Calculated properties

orthorhombic YF₃ (space group Pnma, No. 62), Si_F defect, 4c site, 3 Y and 8 F neighbors at an average distance of 2.63 Å
functional: hybrid DFT (HSE06)
remark: this charge state isn't settled
nearest-neighbor Si-Y distance (charge state -3): 2.60 angstrom
distance of the Si atom from the lattice site, charge -3: 1.15 angstrom
nearest-neighbor Si-Y distance (charge state -4): 2.73 angstrom
distance of the Si atom from the lattice site, charge -4: 1.36 angstrom
nearest-neighbor Si-Y distance (charge state -5): 2.67 angstrom
distance of the Si atom from the lattice site, charge -5: 1.26 angstrom